Computed values

Calculations on the reaction [C4H10O3Si]H* + HfCl4 → [C4H10O3Si]HfCl3* + HCl at a full inhibitor layer of butyltrihydroxysilane (bound by Si(nBu)(OH)3 + OH* → SiC4H11O3* + H2O; 4.2 per nm²), less one molecule per cell, on amorphous HfO2 with 6.7×10¹⁴ OH/cm² (1.19 nm² supercell) with optB88-vdW//r²SCAN+rVV10 (remark: not checked against measurements; an unconfirmed saddle; one patch of a glass that a learned potential made; the reference layer relaxed to a lower form) yield a transition-state energy (relative to the separated reactants) of -0.44 eV and an activation barrier (from the adsorbed state) of 1.19 eV.
Calculations on the reaction [C8H17S]* + Ru(tmm)(CO)3 → [C8H17S]Ru(tmm)(CO)2* + CO (Ru(tmm)(CO)3 = tricarbonyl(trimethylenemethane)ruthenium) at a full inhibitor layer of 1-octanethiol (bound by OctSH → C8H17S* + ½ H2; 5.6 per nm²), less one molecule per cell, on clean (100) surface of TiN (1.78 nm² supercell) with rev-vdW-DF2//r²SCAN+rVV10 (remark: not checked against measurements; from a constrained structure, not a true saddle; the reference layer relaxed to a lower form) yield a transition-state energy (relative to the separated reactants) of 3.10 eV.
With rev-vdW-DF2//r²SCAN+rVV10, we obtain for the reaction ZrCl4 → ZrCl3* + Cl* at a full inhibitor layer of butanethiol (bound by BuSH → C4H9S* + ½ H2; 6.1 per nm²) on W(110) (clean surface) (1.48 nm² supercell) (remark: not checked against measurements; the top may be a constrained point on the way into the layer) a transition-state energy (relative to the separated reactants) of 3.68 eV.
Calculations on the reaction [C4H9S]* + AlH3(NMe3) → H* + [C4H9S]AlH2(NMe3)* (AlH3(NMe3) = trihydrido(trimethylamine)aluminium) at a full inhibitor layer of butanethiol (bound by BuSH → C4H9S* + ½ H2; 5.7 per nm²), less one molecule per cell, on Ru(0001) (clean surface) (1.57 nm² supercell) with optB88-vdW//r²SCAN+rVV10 (remark: not checked against measurements; other bonds change too) yield a reaction energy (from the separated reactants to the adsorbed products) of -2.21 eV and a reaction energy (from the separated reactants to the separated products) of 0.71 eV.
Calculations on TiBr4 adsorbed on a full inhibitor layer of (dimethylamino)trimethylsilane (bound by SiMe3(NMe2) + H* → SiC3H9* + C2H7N; 2.8 per nm²) on amorphous SiO2 with 4.1×10¹⁴ OH/cm² (1.45 nm² supercell) with rev-vdW-DF2//r²SCAN+rVV10 (remark: not checked against measurements; one patch of a glass that a learned potential made; the slab has a lower form) yield a molecular adsorption energy (negative if bound) of -0.41 eV.